{"compound": "monoclinic zirconium(IV) oxide", "space_group": "P2₁/c", "system": "Se replacing O (Se_O), charge -1, spin 1/2, on the O site with 3 Zr at a mean 2.09 Å, about C1 symmetry, nucleus: Zr with 7 O at 2.04 to 2.34 Å and 1 Se at 3.42 Å, 4.03 Å from the atom with the most spin", "method": "r2SCAN on HSE06 geometries", "remark": "not checked against measurements; the sign means little, as η is near 1", "⁹¹Zr nuclear quadrupole coupling constant (NQCC) [MHz]": 28.2}
{"compound": "ordered Hf₀.₅Zr₀.₅O₂", "space_group": "Pc", "system": "O-site vacancy next to W replacing Hf (V_O–W_Hf), polar orthorhombic phase, Hf and Zr in alternate (001) planes, charge -1, spin 1/2, on the O site with 1 Hf and 2 Zr at a mean 2.11 Å, about C1 symmetry, nucleus: Zr with 6 O at 2.02 to 2.27 Å, 3.1 Å from the atom with the most spin", "method": "r2SCAN on HSE06 geometries", "remark": "not checked against measurements; this charge is never the stable one; the ground state is unsure; the sign means little, as η is near 1", "⁹¹Zr nuclear quadrupole coupling constant (NQCC) [MHz]": -24.1}